Task: estimate the r2SCAN+rVV10 result for AuBeAgO₄ [Cmme, No. 67].
Answer: formation energy -0.94 eV atom⁻¹

Q: What does DFT (r2SCAN) give for Mo₂Ca₃O₉ [Pnma, No. 62]?
A: The formation energy is -2.73 eV atom⁻¹.

Task: estimate the r2SCAN+rVV10 result for HfMg₄Te₆ [P3̄1m, No. 162].
Answer: formation energy -0.94 eV atom⁻¹

Task: estimate the DFT (r2SCAN) result for Sn₂Sc₃N₂ [R3̄m, No. 166].
Answer: formation energy -1.32 eV atom⁻¹

Task: estimate the r2SCAN+D4 result for NbTiTe₄ [C2/m, No. 12].
Answer: formation energy -0.67 eV atom⁻¹

Q: What does r2SCAN+rVV10 give for Sr₁₄K₂Ge₃Te₉ [P2, No. 3]?
A: The formation energy is -1.47 eV atom⁻¹.

Task: estimate the DFT (r2SCAN) result for Al₈ScLu₃ [R3m, No. 160].
Answer: formation energy -0.54 eV atom⁻¹

Task: estimate the DFT (r2SCAN) result for Sn₂Sc₈BaTe₈ [Pmma, No. 51].
Answer: formation energy -1.31 eV atom⁻¹

Q: What does DFT (r2SCAN) give for RuNbSi₂ [Pnma, No. 62]?
A: The formation energy is -0.65 eV atom⁻¹.

Q: What does DFT (r2SCAN) give for Hg₃Ni [P3̄m1, No. 164]?
A: The formation energy is 0.12 eV atom⁻¹.

Q: What does DFT (r2SCAN) give for Al₄ZnNb₁₀ [P2/m, No. 10]?
A: The formation energy is -0.31 eV atom⁻¹.

Q: What does r2SCAN+rVV10 give for PtLi₂Sb [F4̄3m, No. 216]?
A: The formation energy is -0.71 eV atom⁻¹.